Calculated properties

## L12 CrNi₃, +2% strain along the [001] axis, no transverse cell relaxation
MS-PBEl results
total magnetic moment per atom: 0.55 μB per atom